formula	symmetry	functional	bulk modulus B0 [GPa]	measured
Ag2SnTe3	#9	MACE-MPA-0 (machine-learned potential)	33	-
Sn6SSe2Te3	#12	PET-OMAD-S (machine-learned potential)	48	-
zincblende zinc sulphide	#216	DFT (PBEsol)	80	bulk modulus 77 GPa (zincblende)
L12 AuAg3	#221	PET-OMAD-S (machine-learned potential)	123	-